Simulation summary

Fe1 Ge1 Ni2 [#225] by SevenNet-0 (machine-learned potential) => elastic constant C11 157.4 GPa, elastic constant C12 185.3 GPa, elastic constant C44 28.33 GPa
Cu3Au-type ZrIr3, under 2 GPa by HSE06 => DOS within ~0.2 eV of EF 0.473 states/eV per atom, Fermi velocity averaged over the Fermi surface 6.464 10⁵ m/s, G_Hill 195.6 GPa, Young's modulus (Voigt–Reuss–Hill average) 485.2 GPa, elastic constant C11 502.0 GPa, elastic constant C12 215.5 GPa
Ge2 Mg4 Ni1 Pd1 [#187] by PET-OMat-S (machine-learned potential) (remark: without LO-TO splitting) => ω_max(Γ) 314 cm^-1
Br1 Cl1 Sr1 [#65] by r2SCAN => atomic volume 36 Å³ per atom
Bi1 Sb1 Se3 [#8] by r2SCAN (remark: doubtful) => hole effective mass mh* harmonically averaged over directions 0.993 m_0
In2BiSe [Cmmm] by rev-vdW-DF2 => DOS within ~0.4 eV of EF 0.359 states/eV per atom
Ba2 O9 Sr1 Ti1 Zr2 [#164] by SevenNet-0 (machine-learned potential) => elastic constant C44 91.29 GPa, Poisson's ratio from the Hill-averaged bulk and shear moduli 0.262, longitudinal sound velocity vl (polycrystalline) 6.933 km s⁻¹, polycrystalline transverse sound velocity 3.935 km s⁻¹, elastic-constant Debye temperature TD 535.8 K
Ag2 As1 In1 Te4 [#82] by PBEsol => hole effective mass mh* harmonically averaged over directions 0.649 m_0